Computed values

| Compound | Symmetry | System | Theory | Remark | Result | observed |
|---|---|---|---|---|---|---|
| rhombohedral Ge4Si3 | No. 160 | neutral missing Ge atom (site 1 of 8), Ge-rich limit, 42-atom supercell | rev-vdW-DF2 | doubtful: it includes the strain energy of another functional's geometry | formation energy 1.95 eV | - |
| rhombohedral TlBiSeTe | No. 160 | - | DFT (PBE) | - | calculated widest gap near the Fermi level 0.326 eV; calculated gap between filled and empty levels 0.326 eV | - |
| trigonal WAlN2 | No. 156 | - | DFT (PBE) | - | volume 11.3 Å³ per atom | - |
| cubic ordered InSb0.25As0.75 | No. 215 | - | PBE+D3(BJ) | - | volume 30.4 Å³ per atom | - |
| LiAg2Cd | Fm-3m | (110) surface, 7.0 Å film | PBE+D3 | doubtful | density of states within about 0.2 eV of the Fermi level 0.382 states/eV per atom | - |
| Pb3Hf2TiO9 | P3m1 | - | DFT (PBEsol) | doubtful | lattice constant c 7.104 Å | - |
| rutile VO2 | P42/mnm | (100) surface, 11.3 Å film | DFT (r2SCAN) | - | density of states within about 0.2 eV of the Fermi level 0.597 states/eV per atom | - |
| trigonal Sc5AlN6 | No. 157 | - | DFT (PBEsol) | - | calculated smallest direct gap 0.571 eV | - |
| tetragonal Fe2PtPd | No. 139 | - | PET-OMat-S (machine-learned potential) | - | formation energy -0.15 eV per atom | - |
| trigonal Mg2Cd4Se3Te3 | No. 156 | Sb atom occupying a Cd lattice site (site 2 of 4), substituted fraction x = 1/12 | DFT (r2SCAN) | - | net spin moment of the cell 0.985 μB; largest spin moment on one atom 0.286 μB | - |
| tetragonal InLiO(1 1 0) | No. 123 | 10.4 Å thick layer | DFT (PBEsol) | - | calculated band gap 0.00 eV | - |
| normal spinel Mg2SnO4 | No. 227 | - | MACE-MPA-0 (machine-learned potential) | - | longitudinal speed of sound in a polycrystal 7.103 km/s; transverse speed of sound in a polycrystal 3.789 km/s; elastic Debye temperature 556.3 K | longitudinal speed of sound 6.83 km/s (spinel, polycrystal), transverse speed of sound 3.91 km/s (spinel, polycrystal) |
| monoclinic InGaScN3 | No. 4 | - | DFT-LDA | - | volume 13.2 Å³ per atom | - |
| monoclinic ordered Mg0.5Zn0.5(0 0 1) | No. 12 | 9.2 Å thick layer | DFT (PBE) | - | mean distance to the nearest neighbour 2.758 Å; distance between the film's outermost nuclei 7.529 Å; shortest distance between two atoms 2.655 Å | - |
| orthorhombic WMo2(0 0 1) | No. 69 | 13.3 Å thick layer | DFT-LDA | doubtful: it includes the strain energy of another functional's geometry | surface energy 3.27 J/m² | - |
| Al2AsP | P3m1 | neutral Li interstitial, 36-atom cell, from the pure elements | MACE-MPA-0 (machine-learned potential) | - | formation energy -0.45 eV | - |
| monoclinic Ni2Cu5(0 0 1) | No. 12 | 14.9 Å thick layer | DFT-LDA | - | calculated band gap 0.00 eV | - |
| InGaPSb | P3m1 | (11-20) surface, 6.4 Å film | DFT (r2SCAN) | - | calculated smallest direct gap 0.894 eV | - |
| tetragonal Fe3Co5Pt2 | No. 123 | - | DFT (PBE) | - | density of states within about 0.4 eV of the Fermi level 0.832 states/eV per atom; spin polarisation near the Fermi level -54.25 %; largest spin moment on one atom 2.793 μB | - |
| monoclinic HfSn2Se6 | No. 12 | sheet, 1L | optB88-vdW | - | calculated band gap 0.34 eV | - |
| cubic Au3Li | No. 221 | - | PW91 | doubtful | density of states within about 0.2 eV of the Fermi level 0.249 states/eV per atom | - |
| hexagonal Li11Mg | No. 187 | - | rSCAN | - | density of states within about 0.4 eV of the Fermi level 0.411 states/eV per atom | - |
| trigonal TiMoS3Se | No. 156 | - | PBE+D3(BJ) | doubtful: the average over energy may be far from the value at the Fermi level itself, and can even change the other way | density of states within about 0.4 eV of the Fermi level 0.267 states/eV per atom | - |
| Sn3GeS5Se3 | - | sheet | DFT (PBEsol) | doubtful | ionization energy 6.00 eV | - |